First-principles data

LaN2 (No. 15), (111)-oriented surface by DFT (r2SCAN) -> E_vac − EF 2.6 eV